| Formula | Space group | Case | Method | Mean atomic volume [Å^3/atom] |
|---|---|---|---|---|
| Ni7 Pd5 Sc2 Ti2 | I-42m, tetragonal | -3% biaxial strain in the (001) plane | GGA-PBEsol | 13 |
| C3 Hf1 Si1 V3 | R3m, rhombohedral | - | GGA-PBEsol | 11 |